cubic AgIr3 (Pm-3m) was studied in r2SCAN (remark: doubtful: it includes the strain energy of another functional's geometry), where its ΔH_mix from the Fm-3m end members Ir and Ag equals 486.6 meV per atom.